Simulation summary

[r2SCAN+rVV10//rev-vdW-DF2] CC(O)O adsorbed on the Mo(110) surface (remark: the same calculation in rev-vdW-DF2 missed its lab check): formation energy (against CH4(g), H2O(g) and H2(g)) = 2.01 eV
[r2SCAN meta-GGA] fluorine substituting for oxygen in amorphous InGaZnO₄ with a low density of 4.75 g/cm³, at an O site originally bonded to Ga at 1.84 Å, Ga at 2.02 Å, In at 2.25 Å, Zn at 2.35 Å, Fermi level at the conduction band minimum, against ½F2 and ½O2 (remark: a learned potential made the glass; not checked against measurements; one site in one model; in a larger cell the conduction band may take its electrons; includes a lasting rearrangement of the glass): formation energy (charge -1) = 0.48 eV
[RPBE//rev-vdW-DF2] CHCH(O)CHC adsorbed on the Ru(0001) surface (remark: the same calculation in rev-vdW-DF2 missed its lab check): formation energy (against CH4(g), H2O(g) and H2(g)) = 6.09 eV
[r2SCAN+rVV10//rev-vdW-DF2] star-C4 adsorbed on Al/Co-terminated CoAl(110), star-C4: three bare carbon atoms around a fourth (remark: the same calculation in rev-vdW-DF2 missed its lab check; the energy of spin polarization is rev-vdW-DF2's; the program warned about an electronic state; the slab's lower magnetic state isn't used): formation energy (against CH4(g) and H2(g)) = 8.39 eV